Ti4TaTc4 (I4mm) was studied in r2SCAN+rVV10, where its formation energy with respect to competing phases equals 23 meV per atom and its Fermi-level density of states equals 0.90 per eV per atom.

Within r²SCAN, hexagonal Cs₂PbF₆ (P6₃mc) is found to have a formation energy with respect to competing phases of 13 meV per atom.

Within HSEsol, orthorhombic BeGaBS₄ (P222) is found to have a formation energy with respect to competing phases of 63 meV per atom.

Within r²SCAN, orthorhombic RbTaMoO₆ (Ima2) is found to have a formation energy with respect to competing phases of -10 meV per atom.

Within r2SCAN+U, tetragonal MnPtO₄ (I4₁md) is found to have a formation energy with respect to competing phases of 20 meV per atom.

Within r2SCAN+U, orthorhombic Cs₂V₂HBr₅ (Amm2) is found to have a formation energy with respect to competing phases of 24 meV per atom.

orthorhombic MoB₂O₆ (Pmn2₁) was studied in r²SCAN, where its formation energy with respect to competing phases equals 33 meV per atom.

orthorhombic NaAg₄GaO₄ (C222₁) was studied in r²SCAN, where its formation energy with respect to competing phases equals 23 meV per atom.

Within r²SCAN, monoclinic Be₂(PO₄)F (P2₁) is found to have a formation energy with respect to competing phases of 11 meV per atom.

monoclinic InPaO₄ (C2/c) was studied in r2SCAN+rVV10, where its formation energy with respect to competing phases equals -4 meV per atom.

Ba2VSeS4 (C2/m) was studied in r2SCAN+rVV10, where its formation energy with respect to competing phases equals 32 meV per atom.

Within r²SCAN, cubic Mn₃Ni₄Al (Im-3m) is found to have a formation energy with respect to competing phases of 26 meV per atom and a Fermi-level density of states of 0.56 per eV per atom.

Within r²SCAN, rhombohedral Rh₄Pt₂Al₇ (R-3m) is found to have a formation energy with respect to competing phases of 102 meV per atom, a cohesive energy of 5.52 eV/atom and a Fermi-level density of states of 0.37 per eV per atom.

Within r2SCAN+D4, (PCl3)(P4O9) (Cm) is found to have a formation energy with respect to competing phases of 56 meV per atom.

CsLiMgI4 (I222) was studied in r²SCAN, where its formation energy with respect to competing phases equals 8 meV per atom.

tetragonal LuAgF₄ (I4/mcm) was studied in r²SCAN, where its formation energy with respect to competing phases equals 35 meV per atom.

LiBC3 (Cmmm) was studied in r²SCAN, where its formation energy with respect to competing phases equals 77 meV per atom, its cohesive energy equals 6.31 eV/atom and its Fermi-level density of states equals 0.042 per eV per atom.

Na3Mn3BiP2 (C2/m) was studied in r2SCAN+rVV10, where its formation energy with respect to competing phases equals 30 meV per atom.

Within r2SCAN+U, tetragonal LiRuWO₆ (P-42₁m) is found to have a formation energy with respect to competing phases of 15 meV per atom.

Within HSE, CaPtSn2O6 (Cmmm) is found to have a formation energy with respect to competing phases of 0 meV per atom.

Within r²SCAN, K3Ag(CN)3 (P-1) is found to have a formation energy with respect to competing phases of 273 meV per atom.

tetragonal CsSrSb (P4/nmm) was studied in GGA-PBE, where its formation energy with respect to competing phases equals -73 meV per atom.

Within r²SCAN, orthorhombic LaVO₂N (P2₁2₁2₁) is found to have a formation energy with respect to competing phases of 16 meV per atom.

rhombohedral GaAl₂CrO₆ (R3) was studied in r2SCAN+U, where its formation energy with respect to competing phases equals 20 meV per atom.